Simulation summary

PBEsol predicts that the Mo vacancy on Al-terminated A15 Mo3Al(210) (most stable termination, unreconstructed) (remark: the same calculation in r2SCAN missed its lab check on pure metals' adatoms; a lower path may exist; this ideal face wouldn't be stable in equilibrium) has an activation energy for migration along [001] of 2.18 eV and a migration barrier perpendicular to [001] of 4.69 eV.
HSE06 on r²SCAN+rVV10 geometries predicts that tetragonal (P42/nmc) Hf0.5Zr0.5O2 (clamped to the polar phase's (111) plane at +1% biaxial strain, in its own lowest orientation, one quasi-random Hf16Zr16O64 cell) (remark: not checked against measurements) has a computed bandgap of 5.93 eV.